Compound	System	Theory	Remark	Result
one fluorine atom introduced into the amorphous Ru70Ta30 structure	mean over cells, without zero-point energy	r2SCAN meta-GGA	not checked against measurements; an unconverged hop may be higher; for H in metallic glasses such barriers are mostly above the measured ones; a learned potential made the glass	permeation activation energy EP per atom with respect to F2 gas 0.04 eV
an extra B atom in amorphous WN	in one cell, at the highest saddle of the easiest endless path, with nearby atoms N 1.46, W 2.07, W 2.15, W 2.39 Å away, without zero-point energy	RPBE on rescaled r²SCAN geometries	not checked against measurements; an unconverged hop may be higher; for H in metallic glasses such barriers are mostly above the measured ones; a learned potential made the glass	permeation activation energy per atom, from α-rhombohedral B 1.81 eV